At the DFT (r2SCAN) level, Pt7Ag4 (space group C2/m) shows a cell volume per atom of 16 Å^3/atom.

At the TASK level, the (11-20) surface of SrLaZn2Si2 (space group P-3m1) (10.5 Å film) shows a work function φ of 3.0 eV.